DFT results

When Mo2C (phase not stated) is measured, the work function is 4.74 eV. We ran GGA-PBEsol on Mo2C (110) [Pnnm] (10.4 Å thick layer) and found that its work function Φ is 4.00 eV.
We ran r²SCAN on LaRh6In5 (010) [Cmmm] (20.4 Å thick layer) and found that its work function Φ is 4.58 eV.
When NaFeH3 (11-20) [P63/mmc] (5.0 Å thick layer) is calculated with PBEsol+SOC, the work function Φ is 3.05 eV.
We ran GGA-PBEsol on a neutral Ga monovacancy (VGa) (site 6 of 8) in a sheet of Ga4Te2SeS (calculated in a cell of 32 atoms) (remark: doubtful) and found that its work function Φ is 5.18 eV.
When the (110) surface of ScAuAg [I4mm] (7.4 Å film) is calculated with r²SCAN, the work function Φ is 4.11 eV.
We ran r²SCAN on CrMn2Al (110) [P4/mmm] (8.0 Å thick layer) (remark: doubtful) and found that its work function Φ is 4.82 eV.
We ran MVS on Ti2WRh (110) [P4/mmm] (8.7 Å thick layer) and found that its work function Φ is 4.50 eV.
When the (110) surface of VNiGa [I4mm] (11.3 Å film) is calculated with vdW-DF3-opt1, the work function Φ is 4.61 eV.
When a two-dimensional crystal of Hf2TiSe4Te2 [Cm] (1-layer slab) is calculated with MS-B86bl, the work function Φ is 4.85 eV.
We ran r²SCAN on the (010) surface of Zr2PtGe [P21/m] (5.9 Å film) and found that its work function Φ is 3.63 eV.
When substitutional P on the S site (PS) (next to 2 Nb and 1 W) in a sheet of NbWSnS6 (sublattice concentration 1/30) is calculated with mBEEF, the work function Φ is 6.08 eV.
When a (110)-oriented film of YScAuAg (thickness ~10 Å, Zn replacing the outermost Ag atoms) is calculated with r²SCAN, the work function Φ is 3.59 eV.
We ran GGA-PBEsol on Ti5NbAl6 (001) [Immm] (17.8 Å thick layer) and found that its work function Φ is 4.06 eV.
We ran SCAN+rVV10 on a two-dimensional crystal of PtTa2S6 [C2/m] (2-layer) and found that its work function Φ is 5.68 eV.
We ran LDA on a sheet of PdF4 [Cmce] (3 layers) and found that its work function Φ is 9.44 eV.
When LaPb (001) [I41/amd] (16.6 Å thick layer) is calculated with HSE12, the work function Φ is 2.97 eV.
We ran r²SCAN on PdAuIn (11-20) [R-3m] (8.8 Å thick layer) and found that its work function Φ is 4.41 eV.
When Ti2ZnN MAX phase (10-10) (5.2 Å thick layer) is calculated with HSE, the work function Φ is 3.67 eV.
We ran r²SCAN on a two-dimensional crystal of Nb2MoSe6 [C2/m] (1-layer slab) and found that its work function Φ is 5.42 eV.
We ran r²SCAN+SOC on MgZr2In (100) [I4/mmm] (4.4 Å thick layer) and found that its work function Φ is 3.54 eV.
We ran r²SCAN+SOC on ordered Ta0.5Nb2.5W (100) [I4/mmm] (11.4 Å thick layer) and found that its work function Φ is 4.62 eV.
We ran GGA-PBEsol on a (010)-oriented film of TiPd (with a thickness of about 11 Å, orientation given in the ordered crystal's own axes) and found that its work function Φ is 4.28 eV.
We ran r²SCAN+SOC on the (0001) surface of Mg2In7 [P-31m] (7.3 Å film) (remark: doubtful: the k-mesh, or the interpolation on it, may be too coarse) and found that its work function Φ is 4.30 eV.
We ran GGA-PBEsol on Hf6Si2P (10-10) [P-62m] (6.2 Å thick layer) and found that its work function Φ is 4.04 eV.
We ran optB88-vdW on Mg4La2IrRh (010) [Amm2] (8.3 Å thick layer) and found that its work function Φ is 3.42 eV.
When Mg3Ga (111) [Pm-3m] (12.4 Å thick layer) is calculated with HSE, the work function Φ is 3.79 eV.
We ran HISS on a (001)-oriented film of Y5AuTe4 (film thickness ~9 Å, plane indexed on the ordered lattice, Gd replacing the outermost Y atoms) (remark: doubtful: this k-mesh is coarse for a metal) and found that its work function Φ is 2.90 eV.
When YCuSi3 (100) [P2/m] (7.9 Å thick layer) is calculated with OFR2, the work function Φ is 4.07 eV.
We ran r²SCAN+SOC on LaRhIn2 (001) [Cmcm] (7.9 Å thick layer) and found that its work function Φ is 3.89 eV.
When ScPd4Au5 (001) [P-1] (6.1 Å thick layer) is calculated with N12, the work function Φ is 4.72 eV.
When the (110) surface of Sc2PtPd [Fm-3m] (9.2 Å film) is calculated with r²SCAN+SOC, the work function Φ is 3.65 eV.
We ran r²SCAN on ThNiAl (10-10) [P-62m] (12.0 Å thick layer) and found that its work function Φ is 2.91 eV.